Simulation summary

| Formula | Space group | Case | Functional | Result |
|---|---|---|---|---|
| CdAg2GeSe4 | Aem2 | - | PBEsol | atomic volume 25.7 Å³ per atom |
| SnGeS3Se | P1 | +3% biaxial strain in the (001) plane | LDA | atomic volume 25.0 Å³ per atom |
| cobalt aluminide (CoAl) | R-3m | +0.5% biaxial strain in the (0001) plane | MEAM (force field) | strain energy per atom 0.318 meV per atom; average in-plane stress (σ_xx + σ_yy)/2 (tensile > 0) 0.789 GPa |
| Ru | Im-3m | - | PBEsol | electronic DOS in a window of about ±0.2 eV centered on the Fermi energy 1.897 states/eV per atom; average Fermi velocity 3.772 10⁵ m/s |